DFT results

Compound  Symmetry  Case  observed  Theory  Remark  top zone-centre optical mode [cm⁻¹]
CuAl5  I4/mcm  -  -  PBEsol  without LO-TO splitting  372
MoC (molybdenum monocarbide)  Cmcm, No. 63  -  -  PET-OMAD-S (machine-learned potential)  without LO-TO splitting  568
Ti₂Au₃  C2/m, No. 12  -  -  r2SCAN  without LO-TO splitting  230
GaAlInB₂N₅  Cm, No. 8  -  -  PBEsol  without LO-TO splitting  987
TaPt  Pmma, No. 51  -  -  HSE06  without LO-TO splitting  180
RbScO2  P63/mmc  at 4.5 GPa  -  PET-OMAD-S (machine-learned potential)  without LO-TO splitting  614
alpha-germanium monotelluride  -  +0.5% [11̄00] uniaxial strain  unstrained GeTe (rhombohedral, R3m): highest zone-centre phonon 140 cm⁻¹ (A1 mode, Raman)  r2SCAN  without LO-TO splitting  157
MgSeO4  I-4  -  -  HSE06  without LO-TO splitting  954